Simulation summary

| Formula | Symmetry | Functional | Remark | Result |
|---|---|---|---|---|
| Cs2RbInF6 | No. 225 | GGA-PBEsol | - | lowest optical phonon at the zone centre (negative if imaginary) -63.47 cm⁻¹; mean electronic relative permittivity 2.286; long-wavelength refractive index (mean over directions) 1.512; birefringence (extraordinary less ordinary index) 0.000 |
| Ba2RuNbO6 | Pmmm | r²SCAN | doubtful | density of states within about 0.2 eV of the Fermi level 0.193 states/eV per atom; spin polarisation near the Fermi level -71.73 %; largest spin moment on one atom 0.921 μB |